DFT results

Q: What does AFQMC on cohesion (with the RPA's size correction) give for K2Ti2O5 (space group C2/m)?
A: The cohesive energy by AFQMC is 5.58 eV per atom and the share of the cohesive energy that comes from correlation is 42 %.

Task: estimate the r2SCAN result for Sm2FeGe4 (space group Amm2) (remark: 4f moments left out).
Answer: net magnetic moment 0.00 μB/atom